| crystal | space group | theory | gravimetric heat capacity at constant volume (298 K) [J/g·K] |
|---|---|---|---|
| forsterite (Mg2SiO4) | - | DFT (r2SCAN) | 0.829 |
| CaFe3O(PO4)3 | P2_1/m | r2SCAN+U | 0.657 |
| orthorhombic CrVO4 | Cmcm | r2SCAN+U | 0.629 |
| Ba2MnO4 | I4/mmm | r2SCAN+U | 0.374 |